| formula | system | functional | remark | result |
|---|---|---|---|---|
| α-cristobalite SiO<sub>2</sub>(101) with a single-silanol density of 4.9 nm⁻² | reaction O-H* + Si(NMe2)4 → O-Si(NMe2)3* + HNMe2 (first ligand exchange), 1.63 nm² supercell | HSE06-D3(BJ)//r²SCAN+rVV10 | r2SCAN+rVV10 missed its lab check on barriers | reaction barrier with respect to the adsorbed initial state 0.92 eV; E<sub>TS</sub> relative to the separated reactants -0.08 eV; reverse activation barrier E<sub>a</sub>,r with respect to the adsorbed products 1.57 eV; overall E<sub>a</sub> (max. rise from any state to a later state, incl. desorption) 0.92 eV |
| otherwise clean Si (001)-2×1 surface with −1.5% in-plane lattice strain | reaction SiH3* → SiH2* + H* (decomposition of an adsorbed fragment; the group's H moves to a surface Si atom that is three or more bonds from its site, and its Si atom bonds to a surface Si atom that is two bonds from its site) at the two atoms of one dimer (Si-SiH3 and Si-H), 2.29 nm² surface cell | r²SCAN+rVV10 | this method missed its lab check on barriers; a bare dimer is flat rather than buckled in some state; a spin crossing wasn't calculated; its electronic state is in doubt | forward reaction barrier, E<sub>a</sub>,fwd 0.98 eV; reverse activation energy 1.66 eV |
| β-Si<sub>3</sub>N<sub>4</sub>(0001) terminated with 6.0 NH<sub>2</sub> and 6.0 NH groups per nm² | reaction N-SiH(NMe2)2* + NH2 → N-SiH(NH2)(NMe2)* + NMe2 (ligand's substitution by a radical; following N-H* + SiH(NMe2)3 → N-SiH(NMe2)2* + HNMe2; the grafted Si is bonded to one NH of the surface), 1.50 nm² surface cell | r²SCAN+rVV10 | not checked against measurements; a barrierless path may exist; an electron probably moves on adsorption; the surface has already gained unpaired spins | energy barrier measured from the adsorbed state 0.51 eV |
| germanium (100)-(2×1) surface passivated with one OH and one H per dimer, OH groups in a line on one side of the dimer row | reaction O-H* + AlMe3 → O-AlMe2* + CH4 (first ligand exchange), 1.28 nm² surface cell | HSE06-D3(BJ)//r²SCAN+rVV10 | r2SCAN+rVV10 missed its lab check on barriers | energy barrier measured from the adsorbed state 0.83 eV; transition state energy with respect to the isolated reactants -0.67 eV; E<sub>b</sub>,rev referenced to the adsorbed products 1.99 eV |